DFT results

| Compound | Symmetry | Case | Functional | Remark | Work function [eV] |
|---|---|---|---|---|---|
| AgCu | P4/nmm | (101) surface, thickness t = 8.3 Å | r2SCAN meta-GGA | - | 4.3 |
| V3Cr4 | R3m | (11-20) surface, 6.1 Å film | r2SCAN+rVV10 | - | 5.0 |
| AgSnY | P6₃mc | (101̄0) surface, thickness t = 16.2 Å | WC | - | 4.3 |
| AlMg₂Pd₅ | Pbam | (100) surface, thickness t = 10.8 Å | DFT (PBEsol) | - | 4.2 |
| NiAu | - | (001) film, about 14 Å thick | PBEsol+SOC | - | 5.1 |
| Y4RuCu3 | P4/mmm | (110) surface, 12.0 Å film | DFT (PBEsol) | - | 3.4 |
| CuLa₃ | Pnma | (100) surface, thickness t = 7.0 Å | r2SCAN meta-GGA | - | 2.8 |
| Nb₂Ni₆Ta₅ | R3̄m | (101̄1) surface, thickness t = 12.5 Å | r2SCAN meta-GGA | - | 4.3 |
| Al₄CoIr₅ | P4/mmm | (110) surface, thickness t = 8.4 Å | HISS | doubtful | 5.0 |
| O₃SnZn | R3m | two-dimensional crystal, thickness 1 layer | PBEsol+D3 | - | 5.6 |
| CNVZr | R3̄m | (112̄0) surface, thickness t = 4.6 Å | HSE06 hybrid DFT | - | 3.3 |
| Al₂Co₂NiPt | P4mm | (110) surface, thickness t = 7.9 Å | DFT (PBEsol) | - | 5.0 |
| AgAlZr | - | film, in (100) orientation,, film thickness ~11 Å | mBEEF | - | 3.8 |
| HfTi4C2N3 | C2/m | (001) surface, 4.8 Å film | r2SCAN meta-GGA | - | 3.9 |
| IrSiTa | Pnma | (110) surface, thickness t = 8.1 Å | DFT (PBEsol) | - | 4.6 |
| NiSi | - | film, in (001) orientation,, film thickness ~11 Å | r2SCAN meta-GGA | - | 4.4 |
| B₂CoMo₂ | Immm | (100) surface, thickness t = 11.0 Å | r2SCAN meta-GGA | - | 4.4 |
| Cu₄GaPd₇ | P3̄m1 | (101̄0) surface, thickness t = 7.3 Å | HISS | - | 4.9 |
| FeSc₆Se₂ | P6̄2m | (101̄0) surface, thickness t = 19.0 Å | vdW-DF3-opt2 | - | 3.4 |
| Y3ZnGa2 | P-3m1 | (10-10) surface, 12.9 Å film | MS-B86bl | - | 3.1 |
| MoNb₂TaW₂ | Amm2 | (010) surface, thickness t = 9.0 Å | SCAN+rVV10 | - | 4.7 |
| GeTe | - | As-on-Te substitution (AsTe) (2-fold site) in a sheet, 1 in every 16 substituted | HSE06 hybrid DFT | - | 4.8 |
| HfSe₃Te₃Zr₂ | - | Br-on-Te substitution (BrTe) (site 3 of 3) in a sheet, 1 in every 9 substituted | vdW-DF3-opt2 | - | 5.0 |
| Se | - | film, in (001) orientation,, t ≈ 11 Å, outermost Se atoms replaced with Te | r2SCAN+D3(BJ) | doubtful: the cells may differ in a second way, such as a distortion that only some of them made, so their differences needn't come from the stated change | 5.2 |
| NbW₈ | I4/mmm | (100) surface, thickness t = 9.5 Å | DFT (PBEsol) | - | 4.4 |
| AlCuZr | P6̄m2 | (112̄0) surface, thickness t = 4.2 Å | DFT (PBEsol) | - | 4.3 |
| Au₃Cu₃Ga | P6₃/m | (0001) surface, thickness t = 9.0 Å | vdW-DF3-opt1 | - | 5.3 |
| BaSr4Ca | P4/mmm | (110) surface, 10.0 Å film | DFT (PBEsol) | doubtful: the cells may differ in a second way, such as a distortion that only some of them made, so their differences needn't come from the stated change | 2.6 |
| Sr8Ag | I4/mmm | (001) surface, 4.4 Å film | r2SCAN meta-GGA | - | 2.5 |
| MnCoGe | Pnma | (010) surface, 7.4 Å film | r2SCAN+rVV10 | - | 4.8 |
| V₂W₇ | P3̄m1 | (101̄0) surface, thickness t = 11.4 Å | DFT (PBEsol) | - | 4.2 |
| SnV₇ | I4/mmm | (100) surface, thickness t = 4.3 Å | HSE06 hybrid DFT | - | 4.2 |